First-principles data

bare Ru(0001) surface, reaction [C2H3O2]* + Hf(NMe2)4 → NMe2* + [C2H3O2]Hf(NMe2)3* (Hf(NMe2)4 = tetrakis(dimethylamido)hafnium) at a full inhibitor layer of acetic acid (bound by AcOH → C2H3O2* + ½ H2; 7.6 per nm²), less one molecule per cell,, cell footprint 1.57 nm² by optB88-vdW//r2SCAN+rVV10 (remark: not checked against measurements; a product has no bond to the surface, and might desorb) → E(adsorbed products) − E(separated reactants) -0.84 eV